Computed values

crystal; case; theory; remark; Gibbs energy of reaction at 25 °C [kJ/mol]
aqueous reaction H3PO4 + H9N3O2Si3 (SMILES O[Si]1(O)N[SiH2]N[SiH2]N1) → Si(OH)2(OP(O)(OH)2)(NHSiH2NHSiH2NH2); 1 M in pure H2O, no dissociation, no explicit solvent waters; r2SCAN-D4/SMD//B3LYP-D4; checked against only a few measurements; -65.1